Compound & Symmetry & Case & Functional & Calculated band-gap energy [eV] & experiment \\
\hline
CdZn₂STeSe & C2 & - & RS-DDH & 1.87 & - \\
Ta₂Ru₃Al & Cmmm & - & OFR2 & 0.00 & - \\
epsilon-In₂S₃ & - & +4.5% shear strain between [0001] and [1-100] & evGW0@r²SCAN & 1.50 & unstrained In2S3 (I41/amd): band gap = 2.1 eV \\
V₄GePN₂ & P6̄m2 & - & HISS & 0.00 & - \\
W₃Te₂S₄ & P1 & - & DD-r²SCANH & 1.44 & - \\
Cs2Ga2Br5Cl & P1 & - & DD-RSH-CAM & 5.97 & - \\
HfMoCN & P31m & - & HSE06 & 0.00 & - \\
ScMoSnN & P6̄m2 & - & HISS & 0.00 & - \\
Al3GaN3As & Cm & - & r²SCAN & 0.00 & - \\
chalcopyrite CdSiAs₂ & - & - & revM11 & 5.27 & band gap = 1.6 eV \\
Mg₂HgZnSe₄ & P4̄m2 & - & HSE06 & 1.99 & - \\
Ge₃Si & P4̄m2 & - & r²SCAN+SOC & 0.49 & - \\